(ethylcyclopentadienyl)(pyrrolyl)ruthenium adsorbed on clean (100)-oriented TiN surface (1.16 nm² cell) was studied in r2SCAN+rVV10 (remark: a lower, reacted state exists), where its shortest nitrogen–titanium distance, from the molecule to the surface equals 2.24 Å and its net QTAIM (Bader) charge of the adsorbed species equals -0.11 e.